DFT results

| Crystal | Space group | System | Theory | Remark | Result |
|---|---|---|---|---|---|
| Y3ScO | Pm-3m | neutral Sc interstitial, 35-atom cell | r²SCAN | - | electronic DOS in a window of about ±0.4 eV centered on the Fermi energy 1.040 states/eV per atom |
| Hf2MoN3 | P-6m2 | neutral N vacancy (site 2 of 3), 48-atom cell | r2SCAN+D3(BJ) | - | electronic DOS in a window of about ±0.4 eV centered on the Fermi energy 0.481 states/eV per atom |
| Mg14GaSn | P4/mmm | neutral Ga interstitial, 32-atom cell | HSE06 | - | electronic DOS in a window of about ±0.4 eV centered on the Fermi energy 0.339 states/eV per atom |
| MnFe3Co3Pt | P4mm | silver incorporated on the manganese sublattice, site fraction 1/4 | GGA-PBEsol | not the ground state | electronic DOS in a window of about ±0.4 eV centered on the Fermi energy 1.240 states/eV per atom; spin polarization near the Fermi level -15.48 %; total spin moment per cell 58.92 μB; highest spin magnetic moment among all atomic sites 3.022 μB |
| ScPd2In7 | I4/mmm | neutral carbon interstitial defect, 30-atom simulation cell | r²SCAN | - | electronic DOS in a window of about ±0.4 eV centered on the Fermi energy 0.334 states/eV per atom |
| Cd3SnS2Se2 | Pmm2 | - | GGA-PBEsol | - | electronic DOS in a window of about ±0.4 eV centered on the Fermi energy 0.137 states/eV per atom |
| RhPdZnAl | P4mm | Fe substituting for Rh, 1 in 8 | r²SCAN | - | electronic DOS in a window of about ±0.4 eV centered on the Fermi energy 0.271 states/eV per atom |
| LaNbSi3 | P63/mmc | - | HISS | - | electronic DOS in a window of about ±0.4 eV centered on the Fermi energy 0.312 states/eV per atom |